DFT results

Crystal	Symmetry	Method	Result	experimental value
Ag1 Ga4 Mg1	F-43m, no. 216	r2SCAN	volume-specific absorption cross-section σ_abs/V of a small sphere in H₂O (400–700 nm) 6.8 μm²/μm³; volume-specific absorption cross-section σ_abs/V of a small sphere in H₂O (700–1350 nm) 1.1 μm²/μm³	-
C13H14O3S	P-1, no. 2	r2SCAN	non-SOC r2SCAN band gap 3.46 eV	-
Na2 O6 Pd1 Se2	C2/m, no. 12	r²SCAN shifted to the HSE06 gap	589 nm refractive index along an indicatrix axis inclined at 14° to a 1.79; index of refraction at 589 nm for light polarized 17° from the c-axis 1.81; refractive index along the b axis at 589 nm 2.08	-
Rb3La2YSe6	C2/m	r²SCAN+rVV10	electric field gradient (EFG) Vzz at lanthanum nuclei 4.73 ×10²¹ V/m²; asymmetry parameter of the electric field gradient at La 0.01; La quadrupolar coupling magnitude 23.6 MHz; highest nuclear quadrupole resonance frequency of lanthanum 5.05 MHz; electric field gradient (EFG) Vzz at yttrium nuclei 1.08 ×10²¹ V/m²; asymmetry parameter of the electric field gradient at Y 0.05	-
Br6 K1 Rb1 Sn2	R3, no. 146	r²SCAN+rVV10	Sn 5p orbital occupancy per atom 1.5; Br 4p orbital occupancy per atom 5.5; occupied Br 4p band center relative to the valence band maximum -2.52 eV	-
Au5 Mg1 Sc4	P4/mmm, no. 123	r2SCAN	formation energy per atom -0.81 eV per atom	-
MgNi3B2	P6422	r2SCAN	average Mg Bader charge 1.63 e; average Ni Bader charge -0.30 e; average B Bader charge -0.37 e	-
NaMg3Al6Si6O18(BO3)3(OH)4	R3m	r2SCAN	rigidity modulus 81.3 GPa; Young modulus 201 GPa; ν 0.24; density 3.01 g/cc; bulk modulus B 120 GPa; A^U 0.67	density 3.09 g/cm³ (dravite, mineral specific gravity)